## In0.625Al0.125Ga0.25As/In0.6875Al0.125Ga0.1875As0.1875P0.8125 heterojunction on InP(001)
HSE06 + SOC results
conduction band offset of the second layer with respect to the first layer: 0.344 eV
valence band offset of the first layer with respect to the second layer: 0.320 eV
calculated energy gap of the first layer: 0.730 eV
calculated energy gap of the second layer: 1.39 eV

## Mg3Ti/a-ZrO2 stack
r2SCAN with HSE06 band edges results
remark: a learned potential made the glass; doubtful
Φ_Bp: 4.34 eV

## pyrochlore Ca2Nb2O7(110) grown on rhombohedral BiAlO3(11-20)
r2SCAN+rVV10 with HSE06 band edges results
valence band offset of the film with respect to the substrate: 1.11 eV
conduction band offset of the film with respect to the substrate: 0.355 eV

## tetragonal ordered Cd0.5Zn0.5GeP2 (space group I-4)
HSE06 results
calculated smallest valence-to-conduction band separation at the same k-point: 1.91 eV
calculated E_g^SOC: 1.83 eV